- amorphous InGaZnO4 of low density (5.24 g/cm³), O atom (of a hydroxyl; neighbours Zn at 2.01 Å (which has 4 O), In at 2.26 Å (6 O), In at 2.29 Å (3 O); H at 0.972 Å; 0.97 Å from the defect) at interstitial H (charge -1; as a hydroxyl; nearest metals Zn at 2.4 Å, Ga at 2.6 Å, In at 2.6 Å, In at 2.7 Å and Ga at 2.9 Å): LAK ΔSCF on r2SCAN geometries (remark: a learned potential made the glass; metals trap two of the electrons, and in HSE06 such forms are almost never as stable as charge +1; without the cell's charged background, about 0.2 eV higher per unit of positive charge) core-level O 1s binding-energy shift (relative to its element's mean in the defect-free film) 1.64 eV
- Ru(0001)-(2×2) with 0.25 ML of O in hcp sites, O atom (bonded to 3 Ru of the surface) of reacted O3 (split into O (on Ru) and O2 (on Ru)), adsorbate coverage of 0.99 per nm²: r2SCAN ΔSCF on r2SCAN+rVV10 geometries (remark: not checked against measurements; other products may be lower) core-level O 1s binding-energy shift (relative to O bonded to O in gaseous O3, after adding the adsorbate-free surface's work function) -6.54 eV, initial-state part of the O 1s shift (relative to O bonded to O in gaseous O3, after adding the adsorbate-free surface's work function) -1.32 eV, final-state (screening) part of the O 1s shift (relative to O bonded to O in gaseous O3, after adding the adsorbate-free surface's work function) -5.22 eV
- amorphous In-Ga-Zn oxide (In:Ga:Zn = 1:4:1), O atom (of a hydroxyl; neighbours Ga at 1.94 Å (which has 4 O), Zn at 2.04 Å (4 O); H at 0.970 Å; 0.97 Å from the defect) at interstitial H (charge +1; as a hydroxyl; nearest metals Ga at 2.5 Å, Zn at 2.5 Å, In at 3.0 Å, Ga at 3.4 Å and In at 3.4 Å): LAK ΔSCF on r2SCAN geometries (remark: a learned potential made the glass; without the cell's charged background, about 0.2 eV higher per unit of positive charge) core-level O 1s binding-energy shift (relative to its element's mean in the defect-free film) 1.93 eV
- anatase titanium dioxide (space group I4₁/amd), V_{Ti}–Hᵢ complex, charge -3, atom: O with 1 H at 0.99 Å and 2 Ti at 1.97 Å, 1.0 Å from the defect: r2SCAN ΔSCF (remark: such values missed their lab check) core-level O 1s binding-energy shift (relative to the perfect crystal) 0.71 eV, initial-state part of the O 1s shift (relative to the perfect crystal) -0.04 eV, final-state (screening) part of the O 1s shift (relative to the perfect crystal) 0.75 eV